First-principles data

Ta4IrMg3 (Pmmm, no. 47)
functional: HSE06
computed band gap: 0.00 eV

PtMn (P4/mmm, no. 123), (100) biaxial strain, ε = +3%
functional: r2SCAN
largest spin moment on one atom: 4.186 μB
energy relative to the unstrained cell: 26.98 meV/atom
mean in-plane stress, positive in tension: 9.302 GPa
expt.: unstrained PtMn (tetragonal, P4/mmm): ordered moment = 4.3 μB (for Mn, 290 K)

C4H12I4N2 (P-1), at 1.5 GPa
functional: PBEsol
lowest optical phonon at the zone centre (negative if imaginary): 45.06 cm⁻¹

Hf4IrZn3 (Pmmm, no. 47)
functional: r2SCAN
bulk modulus: 142 GPa

MgAu2SiS2Se2 (C2, no. 5)
functional: HSE12s
remark: doubtful: it relaxed to a cell whose proportions differ from the given one's by over 8%
volume: 24.5 Å³ per atom

Pb2CdSnTe4 (Imma, no. 74), Imma atomic arrangement with 62% mixed pairs
functional: PET-OMat-S (machine-learned potential)
transverse speed of sound in a polycrystal: 1.555 km/s
elastic Debye temperature: 161.2 K

Mo3MnSe8 (R-3m, no. 166), with the lattice vectors of Cr3MnSe8
functional: r2SCAN+rVV10
density of states within about 0.4 eV of the Fermi level: 0.616 states/eV per atom
spin polarisation near the Fermi level: 14.24 %
largest spin moment on one atom: 3.666 μB

CoPd2Zn (P4mm)
functional: mBEEF
net magnetic moment: 0.49 μB per atom